Simulation summary

Compound & Symmetry & Method & Atomic volume [Å^3/atom] \\
\hline
ScGaY2N4 & Cmmm & PET-OMAD-S (machine-learned potential) & 13 \\
CsScTe2 & P63/mmc & rSCAN & 36 \\